[r2SCAN with half a core hole] InGaZnO4 in a low-density amorphous state at 5.53 g/cm³, O atom (neighbours Zn at 2.01 Å (which has 4 O), Zn at 2.10 Å (4 O), In at 2.13 Å (4 O), In at 2.28 Å (6 O); 2.85 Å from the defect) at an O vacancy (charge 0; the missing O was bonded to 1 In, 1 Ga and 2 Zn; nearest metals Ga at 1.6 Å, Zn at 1.8 Å, In at 2.2 Å, Zn at 2.6 Å and Ga at 3.5 Å), 1 eV broadening, energy scale calibrated to ZnO's measured peak (remark: such values missed their lab check; a learned potential made the glass): oxygen K-edge photoabsorption onset (defined by σ reaching 0.25 Mb) = 531.26 eV, absorption-weighted mean photon energy ⟨E⟩ at the O K edge from 528 to 548 eV = 538.09 eV, energy position of peak 1 of 3 in the O K-edge X-ray absorption near-edge structure = 534.4 eV, O K-edge absorption peak energy (2nd of 3 peaks) = 538.0 eV, position of the 3rd of 3 oxygen K-edge X-ray absorption peaks = 541.5 eV